Computed values

MgMn₂Br₆ (space group No. 12) by r2SCAN+U+rVV10 -> nearest neighbours (Mg–Br) 2.67 Å, nearest neighbours (Mn–Br) 2.69 Å
Ti₂TaPt (space group No. 131) by DFT-r2SCAN -> log moment slope with log volume 3.26, hydrostatic bulk modulus 192 GPa
MgHgSe2 (space group Pna21) by r2SCAN+rVV10 -> distance to the next valence band 0.00 eV
SrCa₂YS₄ (space group No. 10) by DFT-r2SCAN -> shear modulus 45.2 GPa, Young's modulus 111 GPa, Poisson ratio 0.22, density 3.41 g/cm³, hydrostatic bulk modulus 67.0 GPa, universal anisotropy index 0.55
TlAgSO₄ (space group No. 173) by DFT-r2SCAN -> electron effective mass 0.97 electron masses
Zr₃Pd₂Zn (space group No. 99) by DFT-r2SCAN -> shear modulus 44.7 GPa, Young's modulus 120 GPa, Poisson ratio 0.35, density 8.25 g/cm³, hydrostatic bulk modulus 130 GPa, universal anisotropy index 0.67
Cs3Ag2F9 (space group P-3m1) by DFT-r2SCAN -> electron mass (in the ab plane) 2.4 m_e
SrBi₂PdO₆ (space group No. 146) by DFT-r2SCAN -> electron effective mass 1.40 electron masses
Sc₈As₄S₃ (space group No. 12) by DFT-r2SCAN -> states at the Fermi level 0.47 per eV per atom
SrMnF6 (space group P-31c) by DFT-HSE06 -> calculated least direct gap 5.69 eV
Cs2Na3H5 (space group C2/m) by DFT-r2SCAN -> formation energy -0.24 eV per atom
Ca₃Ir₄Al₇ (space group No. 12) by DFT-r2SCAN -> shear modulus 42.5 GPa, Young's modulus 112 GPa, Poisson ratio 0.31, density 7.01 g/cm³, hydrostatic bulk modulus 100 GPa, universal anisotropy index 0.23